Calculated properties

r2SCAN+D3(BJ) predicts that Mo4Se3Te5 [Pm] has a mean density of states in a window of roughly ±0.4 eV centred on EF of 0.274 states/eV per atom.

HSEsol predicts that Li2SnO3 [C2/c] has a calculated Eg^dir of 4.127 eV.